DFT results

Ag2SnS2Se (space group Cmc21) / r2SCAN / average electron effective mass: 0.09 m0
HfTiSi4 (space group F222), (110) surface, 8.4 Å film / LDA / work function: 4.33 eV